Calculated properties

At the r²SCAN-D4//ωB97X-D3(BJ) level, gaseous Ti(SiMe3)(OMe)3 (name: trimethoxo(trimethylsilyl)titanium) (remark: not checked against measurements) shows an IE_v of 7.19 eV, an adiabatic ionization energy (AIE) including structural rearrangement of the cation of 5.59 eV, an adiabatic electron affinity (EA_a) of 0.42 eV and an anion vertical detachment energy of 1.13 eV.
According to r²SCAN-D4//ωB97X-D3(BJ), gaseous BCl2(hfac) (name: dichloro(hexafluoroacetylacetonato)borane) (remark: not checked against measurements) has an IE_v of 10.24 eV, an IE_ad of 9.85 eV, an electron affinity at the fixed neutral geometry of 2.44 eV, an adiabatic electron affinity (EA_a) of 3.08 eV and an anion vertical detachment energy of 3.46 eV.
According to ωB97M-V//ωB97X-D3(BJ), gaseous Pt(CO)3(SMe2) (name: tricarbonyl(dimethyl sulfide)platinum) (remark: not checked against measurements) has an IE_v of 7.99 eV, an IE_ad of 7.33 eV, an EA (adiabatic, anion made up of loosely associated fragments) of 0.94 eV and an anion vertical detachment energy (anion consists of loosely bound fragments) of 1.47 eV.
According to r²SCAN-D4//ωB97X-D3(BJ), gaseous Pd(NH2)(hfac) (name: amido(hexafluoroacetylacetonato)palladium) (remark: not checked against measurements) has an IE_v of 8.77 eV, an IE_ad of 8.06 eV, an electron affinity at the fixed neutral geometry of 1.83 eV, an adiabatic electron affinity (EA_a) of 2.26 eV and an anion vertical detachment energy of 2.84 eV.